| compound | space group | theory | remark | result |
|---|---|---|---|---|
| CaY₂SbN | P4/mmm, #123 | PET-MAD-S 1.6 (machine-learned potential) | - | elastic tensor component C44 37.82 GPa; Poisson's ratio (Voigt–Reuss–Hill average) 0.267; v_L (polycrystal) 4.892 km/s; v_t (polycrystal) 2.757 km/s; elastic Debye temperature θ_D 324.3 K |
| BaCoRhGe₂ | I-4m2, #119 | SevenNet-l3i5 (machine-learned potential) | - | elastic tensor component C44 30.86 GPa; Poisson's ratio (Voigt–Reuss–Hill average) 0.299; v_L (polycrystal) 3.657 km/s; v_t (polycrystal) 1.959 km/s; elastic Debye temperature θ_D 235.7 K |
| InPbSb | P6₃mc, #186 | HSE06 hybrid DFT | - | elastic tensor component C44 24.03 GPa; Poisson's ratio (Voigt–Reuss–Hill average) 0.219; v_L (polycrystal) 2.353 km/s; v_t (polycrystal) 1.411 km/s; elastic Debye temperature θ_D 146.3 K |
| Mg₄LaAl₃ | P4/mmm, #123 | PET-MAD-S 1.6 (machine-learned potential) | - | elastic tensor component C44 33.37 GPa; Poisson's ratio (Voigt–Reuss–Hill average) 0.274; v_L (polycrystal) 5.566 km/s; v_t (polycrystal) 3.105 km/s; elastic Debye temperature θ_D 357.2 K |
| TiRuAl₂ | F-43m, #216 | HSE06 hybrid DFT | - | elastic tensor component C44 130.6 GPa; Poisson's ratio (Voigt–Reuss–Hill average) 0.344 |
| AgAuCdGeTe₄ | I-4, #82 | SevenNet-l3i5 (machine-learned potential) | - | elastic tensor component C44 14.43 GPa; highest Gamma-point phonon wavenumber of the calculated cell 194.6 1/cm; energy of mixing ΔE_mix (reference states: Ag₂CdGeTe₄ and Au₂CdGeTe₄, both in space group I-4) 0.130 meV per atom; Poisson's ratio (Voigt–Reuss–Hill average) 0.374; v_L (polycrystal) 2.870 km/s; v_t (polycrystal) 1.286 km/s |
| Ti₃WAl₂ | P-3m1, #164 | PET-MAD-S 1.6 (machine-learned potential) | - | elastic tensor component C44 56.67 GPa; Poisson's ratio (Voigt–Reuss–Hill average) 0.303; v_L (polycrystal) 5.790 km/s; v_t (polycrystal) 3.076 km/s; elastic Debye temperature θ_D 407.0 K |
| MgPb₅ | P-62m, #189 | SevenNet-0 (machine-learned potential) | - | elastic tensor component C44 2.94 GPa; Poisson's ratio (Voigt–Reuss–Hill average) 0.455; v_L (polycrystal) 2.119 km/s; v_t (polycrystal) 0.612 km/s; elastic Debye temperature θ_D 66.53 K |
| Ta₂WNb₂C₅ | P3m1, #156 | PET-OMat-S (machine-learned potential) | - | elastic tensor component C44 90.51 GPa; Poisson's ratio (Voigt–Reuss–Hill average) 0.301; v_L (polycrystal) 6.398 km/s; v_t (polycrystal) 3.416 km/s; elastic Debye temperature θ_D 504.2 K |
| BeZnS2 | P-4m2 | PET-OMat-S (machine-learned potential) | - | elastic tensor component C44 58.50 GPa; Poisson's ratio (Voigt–Reuss–Hill average) 0.260; v_L (polycrystal) 6.484 km/s; v_t (polycrystal) 3.692 km/s; elastic Debye temperature θ_D 473.4 K |
| Mn2P | P4/nmm | SevenNet-l3i5 (machine-learned potential) | not the ground state | elastic tensor component C44 57.51 GPa; Poisson's ratio (Voigt–Reuss–Hill average) 0.333 |
| Cs3RbSe2 | P-4m2 | PET-OMAD-S (machine-learned potential) | - | elastic tensor component C44 3.84 GPa; Poisson's ratio (Voigt–Reuss–Hill average) 0.359; v_L (polycrystal) 2.300 km/s; v_t (polycrystal) 1.079 km/s; elastic Debye temperature θ_D 100.8 K |
| LaTeF | P-6m2, #187 | PET-OMAD-S (machine-learned potential) | - | elastic tensor component C44 44.06 GPa; Poisson's ratio (Voigt–Reuss–Hill average) 0.232; v_L (polycrystal) 3.571 km/s; v_t (polycrystal) 2.110 km/s; elastic Debye temperature θ_D 242.8 K |
| CaRh₃GaGe | P-6m2, #187 | PET-OMAD-S (machine-learned potential) | - | elastic tensor component C44 77.91 GPa; Poisson's ratio (Voigt–Reuss–Hill average) 0.291; v_L (polycrystal) 5.321 km/s; v_t (polycrystal) 2.887 km/s; elastic Debye temperature θ_D 374.8 K |
| Na2Ba2BiSb | P-4m2 | PET-MAD-S 1.6 (machine-learned potential) | - | elastic tensor component C44 7.53 GPa; Poisson's ratio (Voigt–Reuss–Hill average) 0.306; v_L (polycrystal) 2.871 km/s; v_t (polycrystal) 1.519 km/s; elastic Debye temperature θ_D 145.1 K |
| ordered Sn₀.₂₅Si₀.₇₅ | P-3m1, #164 | GGA-PBEsol | - | elastic tensor component C44 35.80 GPa; Poisson's ratio (Voigt–Reuss–Hill average) 0.262; hardness (Vickers, empirical estimate) 6.274 GPa; v_L (polycrystal) 5.963 km/s; v_t (polycrystal) 3.387 km/s; elastic Debye temperature θ_D 392.7 K |
| MnFe₃ | Pm-3n, #223 | GGA-PBEsol | doubtful | elastic tensor component C44 83.72 GPa; highest Gamma-point phonon wavenumber of the calculated cell 398.6 1/cm; maximum spin magnetic moment on a single atom 1.985 μB; Poisson's ratio (Voigt–Reuss–Hill average) 0.238; v_L (polycrystal) 6.332 km/s; v_t (polycrystal) 3.712 km/s |
| Na₂BF₅ | I4₁/amd, #141 | GGA-PBEsol | - | elastic tensor component C44 20.39 GPa; highest Gamma-point phonon wavenumber of the calculated cell 1061 1/cm; Poisson's ratio (Voigt–Reuss–Hill average) 0.274; v_L (polycrystal) 4.693 km/s; v_t (polycrystal) 2.618 km/s; elastic Debye temperature θ_D 363.0 K |
| MgYCu₂ | Fm-3m, #225 | HSE06 hybrid DFT | - | elastic tensor component C44 12.85 GPa; Poisson's ratio (Voigt–Reuss–Hill average) 0.393; v_L (polycrystal) 4.061 km/s; v_t (polycrystal) 1.703 km/s; elastic Debye temperature θ_D 216.3 K |
| Ti₄C | I4₁/amd, #141 | PET-OMat-S (machine-learned potential) | - | elastic tensor component C44 47.51 GPa; Poisson's ratio (Voigt–Reuss–Hill average) 0.309 |
| MoZr₃Nb₂N₆ | P-6m2, #187 | PET-MAD-S 1.6 (machine-learned potential) | - | elastic tensor component C44 152.2 GPa; Poisson's ratio (Voigt–Reuss–Hill average) 0.228; v_L (polycrystal) 7.661 km/s; v_t (polycrystal) 4.546 km/s; elastic Debye temperature θ_D 671.0 K |
| NaCd₂GaS₄ | I-42m, #121 | PET-MAD-S 1.6 (machine-learned potential) | - | elastic tensor component C44 24.10 GPa; Poisson's ratio (Voigt–Reuss–Hill average) 0.365; v_L (polycrystal) 4.242 km/s; v_t (polycrystal) 1.956 km/s; elastic Debye temperature θ_D 227.0 K |
| SnC₅Si₂ | I-4, #82 | PET-OMAD-S (machine-learned potential) | - | elastic tensor component C44 210.9 GPa; Poisson's ratio (Voigt–Reuss–Hill average) 0.203; hardness (Vickers, empirical estimate) 24.73 GPa; v_L (polycrystal) 9.586 km/s; v_t (polycrystal) 5.850 km/s; elastic Debye temperature θ_D 887.2 K |
| Zr₂CuAl | I4/mmm, #139 | PET-MAD-S 1.6 (machine-learned potential) | - | elastic tensor component C44 79.45 GPa; Poisson's ratio (Voigt–Reuss–Hill average) 0.359; v_L (polycrystal) 4.876 km/s; v_t (polycrystal) 2.288 km/s; elastic Debye temperature θ_D 292.0 K |